crystal & system & method & remark & result \\
\hline
Rh(acac)3(ads) → Rh(acac)2(ads) + acac(ads) on acac-precovered Rh(211) (1.1 acac/nm²) & 1.78 nm² cell, acac: acetylacetonate & harmonic transition-state theory on optB88-vdW//rev-vdW-DF2 & the same calculation in rev-vdW-DF2 missed its lab check on clean surfaces' barriers; any barrier to entering the layer is left out; DFT didn't follow the whole path; may be too fast, as any rise to the separated fragments isn't counted & log10 γ (reaction probability per gas-phase collision with the surface, no blocking by the layer, 300 °C) 0.0 \\
reaction AlH3(N(CH3)3)* → AlH2(N(CH3)3)* + H* on Al-terminated Al3Ti(110) precovered with 7.1 CH3 per nm² & in-plane cell area 1.4 nm² & harmonic transition-state theory on rev-vdW-DF2 & this method missed its lab check on clean surfaces' barriers; the layer has a lower arrangement that the search missed; the layer rearranges into a higher form than its reference, and a lower one may exist; the search may have missed a lower arrangement of the layer; the layer is metastable; may be too fast, as any rise to the separated fragments isn't counted & log10 γ (reaction probability per gas-phase collision with the surface, no blocking by the layer, 300 °C) -0.7 \\
the reaction SiH3CH3* → SiH2CH3* + H* on Si-terminated MnP-type RhSi(011) (axes b < a < c) precovered with 4.4 PF3 per nm² & 1.58 nm² cell & harmonic transition-state theory on optB88-vdW//rev-vdW-DF2 & the same calculation in rev-vdW-DF2 missed its lab check on clean surfaces' barriers; any barrier to entering the layer is left out & log10 γ (reaction probability per gas-phase collision with the surface, no blocking by the layer, 300 °C) -2.9 \\
reaction Ni(iPr-amd)2* → Ni(iPr-amd)* + iPr-amd* on Al/Ni-terminated NiAl(110) precovered with 2.4 CH3 per nm² & 1.64 nm² cell, iPr-amd: N,N'-diisopropylacetamidinate & harmonic transition-state theory on RPBE//rev-vdW-DF2 & any barrier to entering the layer is left out; only an estimate, as no saddle converged; may be too fast, as any rise to the separated fragments isn't counted & log10 γ (reaction probability per gas-phase collision with the surface, no blocking by the layer, 300 °C) -25.8 \\
the reaction SiH2I2* → SiHI2* + H* on Si-terminated C54-TiSi2(111) precovered with 3.7 N(CH3)2 per nm² & 1.36 nm² cell & harmonic transition-state theory on RPBE//rev-vdW-DF2 & - & log10 γ (reaction probability per gas-phase collision with the surface, no blocking by the layer, 300 °C) -17.8 \\
reaction Ru(chd)(CO)3* → Ru(cyclo[CH2CHCHCHCHCH])(CO)3* + H* on Al-terminated RuAl(100) precovered with 1.2 chd per nm² & 1.61 nm² cell, chd: 1,3-cyclohexadiene & harmonic transition-state theory on optB88-vdW//rev-vdW-DF2 & the same calculation in rev-vdW-DF2 missed its lab check on clean surfaces' barriers; any barrier to entering the layer is left out; may be too fast, as any rise to the separated fragments isn't counted & log10 γ (reaction probability per gas-phase collision with the surface, no blocking by the layer, 300 °C) -1.0 \\
reaction CO2* → CO* + O* on Ru/Si-terminated CsCl-type RuSi(110) precovered with 6.2 CO per nm² & in-plane cell area 0.97 nm² & harmonic transition-state theory on r2SCAN+rVV10//rev-vdW-DF2 & the same calculation in rev-vdW-DF2 missed its lab check on clean surfaces' barriers; any barrier to entering the layer is left out & log10 γ (reaction probability per gas-phase collision with the surface, no blocking by the layer, 300 °C) -1.5 \\
reaction SiHCl₃* → SiCl₃* + H* on Si-terminated IrSi(011) (axes b < a < c) precovered with 19.1 Ir per nm² & in-plane cell area 1.57 nm² & harmonic transition-state theory on r2SCAN+rVV10//rev-vdW-DF2 & the same calculation in rev-vdW-DF2 missed its lab check on clean surfaces' barriers; may be too fast, as any rise to the separated fragments isn't counted; further bonds break past the saddle & log10 of the reactive sticking coefficient at 300 °C 0.0 \\
reaction N2H4* → 2 NH2* on Ru(10-15) precovered with 2.2 tmm per nm² & 1.35 nm² cell, tmm: trimethylenemethane & harmonic transition-state theory on r2SCAN+rVV10//rev-vdW-DF2 & the same calculation in rev-vdW-DF2 missed its lab check on clean surfaces' barriers; the layer has a lower arrangement that the search missed; counts from the reactant's rearranged layer; the search may have missed a lower arrangement of the layer; any barrier to entering the layer is left out & log10 γ (reaction probability per gas-phase collision with the surface, no blocking by the layer, 300 °C) 0.0 \\
reaction Co(iPr-dad)2* → Co(iPr-dad)* + iPr-dad* on Co/Si-terminated CoSi(100) precovered with 2.6 CH3 per nm² & 1.56 nm² cell, iPr-dad: 1,4-diisopropyl-1,4-diazabutadiene & harmonic transition-state theory on optB88-vdW//rev-vdW-DF2 & the same calculation in rev-vdW-DF2 missed its lab check on clean surfaces' barriers; any barrier to entering the layer is left out; no saddle, and the path may rise further; may be too fast, as any rise to the separated fragments isn't counted & log10 γ (reaction probability per gas-phase collision with the surface, no blocking by the layer, 300 °C) -6.3 \\
Si₂Cl₆* → 2SiCl₃* step on Si-terminated TaSi₂(101̄2) + 7.9 Cl/nm² & in-plane cell area 1.53 nm² & harmonic transition-state theory on RPBE//rev-vdW-DF2 & the barrier may be too high, as the path starts above the reactants' lowest state; the surface itself rearranges; counts from the reactant's rearranged layer; the top may be too high, as its layer is in a higher form than the reactant's; may include a further rebuilding of the surface; DFT didn't follow the whole path; may be too fast, as any rise to the separated fragments isn't counted & log10 γ (reaction probability per gas-phase collision with the surface, no blocking by the layer, 300 °C) -48.2 \\
reaction Ir(acac)(CO)2* → Ir(CO)2* + acac* on Ir(211) precovered with 1.6 acac per nm² & 1.82 nm² cell, acac: acetylacetonate & harmonic transition-state theory on rev-vdW-DF2 & this method missed its lab check on clean surfaces' barriers; the layer has a lower arrangement that the search missed; the barrier may be too high, as the path starts above the reactants' lowest state; the layer rearranges into a higher form than its reference, and a lower one may exist; the search may have missed a lower arrangement of the layer; may be too fast, as any rise to the separated fragments isn't counted & log10 γ (reaction probability per gas-phase collision with the surface, no blocking by the layer, 300 °C) 0.0 \\
the reaction SiCl4* → SiCl3* + Cl* on Si-terminated tetragonal MoSi2(112) precovered with 8.1 CO per nm² & 1.24 nm² cell & harmonic transition-state theory on r2SCAN+rVV10//rev-vdW-DF2 & the same calculation in rev-vdW-DF2 missed its lab check on clean surfaces' barriers; the layer has a lower arrangement that the search missed; the surface itself rearranges; counts from the reactant's rearranged layer; the top may be too high, as its layer is in a higher form than the reactant's; may include a further rebuilding of the surface; may be too fast, as any rise to the separated fragments isn't counted & log10 γ (reaction probability per gas-phase collision with the surface, no blocking by the layer, 300 °C) -11.4 \\
the reaction SiH2Cl2* → SiH2Cl* + Cl* on Si-terminated NiSi2(111) precovered with 7.8 CO per nm² & 1.15 nm² cell & harmonic transition-state theory on RPBE//rev-vdW-DF2 & the layer has a lower arrangement that the search missed; counts from the reactant's rearranged layer; the top may be too high, as its layer is in a higher form than the reactant's; the layer is metastable & log10 γ (reaction probability per gas-phase collision with the surface, no blocking by the layer, 300 °C) -13.1 \\
reaction Ti(N(CH3)2)2Cl2* → Ti(N(CH3)2)Cl2* + N(CH3)2* on Al-terminated γ-TiAl(110) precovered with 7.3 Cl per nm² & in-plane cell area 1.37 nm² & harmonic transition-state theory on r2SCAN+rVV10//rev-vdW-DF2 & the same calculation in rev-vdW-DF2 missed its lab check on clean surfaces' barriers; the layer has a lower arrangement that the search missed; the surface itself rearranges; counts from the reactant's rearranged layer; the top may be too high, as its layer is in a higher form than the reactant's; the search may have missed a lower arrangement of the layer; may include a further rebuilding of the surface; the layer is metastable; any barrier to entering the layer is left out; the slab's lower magnetic state isn't used; may be too fast, as any rise to the separated fragments isn't counted & log10 γ (reaction probability per gas-phase collision with the surface, no blocking by the layer, 300 °C) -8.1 \\
the reaction Al(CH3)2Cl* → Al(CH3)Cl* + CH3* on Al-terminated Al3Ta(110) precovered with 7.2 Br per nm² & 1.4 nm² cell & harmonic transition-state theory on RPBE//rev-vdW-DF2 & the barrier may be far too high, as the path may not begin at the reactant's lowest pose; the surface itself rearranges; counts from the reactant's rearranged layer; the top may be too high, as its layer is in a higher form than the reactant's; may include a further rebuilding of the surface; may be too fast, as any rise to the separated fragments isn't counted & log10 γ (reaction probability per gas-phase collision with the surface, no blocking by the layer, 300 °C) -21.2 \\
adsorbed SiH₃N(CH₃)₂ → adsorbed SiH₂N(CH₃)₂ + adsorbed H on Ni/Si-terminated NiSi(111) bearing 0.6 iPr-dad ligands per nm² & 1.54 nm² cell, iPr-dad: 1,4-diisopropyl-1,4-diazabutadiene & harmonic transition-state theory on rev-vdW-DF2 & this method missed its lab check on clean surfaces' barriers; may be too fast, as any rise to the separated fragments isn't counted & log10 γ (reaction probability per gas-phase collision with the surface, no blocking by the layer, 300 °C) 0.0 \\
dissociation of adsorbed MoOCl₃ into adsorbed MoOCl₂ and Cl on H-precovered Mo(110) (10.7 H atoms per nm²) & in-plane cell area 1.12 nm² & harmonic transition-state theory on r2SCAN+rVV10//rev-vdW-DF2 & the same calculation in rev-vdW-DF2 missed its lab check on clean surfaces' barriers; the barrier may be too low, as DFT didn't follow the whole path; may be too fast, as any rise to the separated fragments isn't counted & log10 γ (reaction probability per gas-phase collision with the surface, no blocking by the layer, 300 °C) 0.0 \\
Si₂Cl₆* → 2SiCl₃* step on Si-terminated NbSi₂(101̄2) + 13.7 F/nm² & in-plane cell area 1.53 nm² & harmonic transition-state theory on RPBE//rev-vdW-DF2 & the barrier may be too high, as the path starts above the reactants' lowest state; the surface itself rearranges; the layer rearranges into a higher form than its reference, and a lower one may exist; may include a further rebuilding of the surface; no saddle, and the path may rise further; may be too fast, as any rise to the separated fragments isn't counted & log10 γ (reaction probability per gas-phase collision with the surface, no blocking by the layer, 300 °C) -37.4 \\
reaction Co(acac)2* → Co(CH3C(O)CHC(CH2)O)(acac)* + H* on Si-terminated CoSi2(111) precovered with 6.1 Co per nm² & 1.49 nm² cell, acac: acetylacetonate & harmonic transition-state theory on r2SCAN+rVV10//rev-vdW-DF2 & the same calculation in rev-vdW-DF2 missed its lab check on clean surfaces' barriers; may be too fast, as any rise to the separated fragments isn't counted; may be bound too weakly, as this method favours another spin & log10 of the reactive sticking coefficient at 300 °C 0.0 \\
reaction Al(C2H5)3* → Al(C2H5)2* + C2H5* on Al-terminated θ-CuAl2(001) precovered with 3.3 (Cp) per nm² & in-plane cell area 1.83 nm² & harmonic transition-state theory on RPBE//rev-vdW-DF2 & the surface itself rearranges; the layer rearranges into a higher form than its reference, and a lower one may exist; the search may have missed a lower arrangement of the layer; the barrier may be far too high, as the top wasn't joined to the reactant; getting through the layer probably has a higher barrier; no saddle, as the path falls straight to the products; may be too fast, as any rise to the separated fragments isn't counted & log10 γ (reaction probability per gas-phase collision with the surface, no blocking by the layer, 300 °C) -32.0 \\
formation of ScCl₂* and Cl* from ScCl₃* on the Al/Sc-terminated Al₃Sc(111) slab with CH₃CH(CH₂)CH₃ preadsorbed at a surface density of 3.4 nm⁻² & in-plane cell area 1.16 nm² & harmonic transition-state theory on r2SCAN+rVV10//rev-vdW-DF2 & the same calculation in rev-vdW-DF2 missed its lab check on clean surfaces' barriers; the saddle has no imaginary mode on a rigid slab; the layer rearranges into a higher form than its reference, and a lower one may exist; may be too fast, as any rise to the separated fragments isn't counted & log10 γ (reaction probability per gas-phase collision with the surface, no blocking by the layer, 300 °C) 0.0 \\
the reaction MoF6* → MoF5* + F* on Si-terminated Mo3Si(110) precovered with 14.8 H per nm² & 1.35 nm² cell & harmonic transition-state theory on rev-vdW-DF2 & this method missed its lab check on clean surfaces' barriers; any barrier to entering the layer is left out; may be too fast, as any rise to the separated fragments isn't counted & log10 γ (reaction probability per gas-phase collision with the surface, no blocking by the layer, 300 °C) 0.0 \\
surface reaction Co(CH₂CHCH₂)(CO)₃_ads → Co(CO)₃_ads + CH₂CHCH₂_ads over Co(0001) & - & harmonic transition-state theory on r2SCAN+rVV10//rev-vdW-DF2 & the same calculation in rev-vdW-DF2 missed its lab check on barriers; its magnetic state may differ from rev-vdW-DF2's; it probably has a faster way to split & log10 of the reactive sticking coefficient at 300 °C 0.0 \\
surface step Al(C₂H₅)₃(ads) → Al(C₂H₅)₂(ads) + C₂H₅(ads) on Al/Co-terminated CoAl(110) with a preadsorbed CH₂CHCH₂ coverage of 2.2 nm⁻² & in-plane cell area 0.91 nm² & harmonic transition-state theory on optB88-vdW//rev-vdW-DF2 & the same calculation in rev-vdW-DF2 missed its lab check on clean surfaces' barriers; no saddle, as the path falls straight to the products; may be too fast, as any rise to the separated fragments isn't counted & log10 γ (reaction probability per gas-phase collision with the surface, no blocking by the layer, 300 °C) -0.1 \\